Computed values

DD-PBE0 on HSE06 geometries predicts that the C–vacancy complex (C_Si–V_Si) in 4H-silicon carbide (4H polytype, charge -1, spin 3/2, on the hexagonal site of Si and the quasi-cubic site of Si, about Cs symmetry) has a spin population summed over all C atoms of 2.83 electrons and a spin population summed over all Si atoms of 0.17 electrons.